According to optB88-vdW//r2SCAN+rVV10, the reaction MoOF4 → MoOF3* + F* at a full inhibitor layer of acetic acid (bound by AcOH + OH* → C2H3O2* + H2O; 3.4 per nm²), less one molecule per cell, on amorphous SiO<sub>2</sub> surface with an OH density of 4.1 nm⁻² (1.45 nm² of surface per supercell) (remark: not checked against measurements; one patch of a glass that a learned potential made; the slab has a lower form) has a transition-state level, with the zero of energy at the separated reactants of 0.43 eV, a reaction barrier from the adsorbed state of 1.44 eV, a transition-state energy difference between the inhibited and uninhibited surfaces (inhibited − uninhibited, each at its best site) of 0.66 eV and a ΔE<sub>r</sub> for forming the adsorbed products from the non-interacting reactants of 0.08 eV.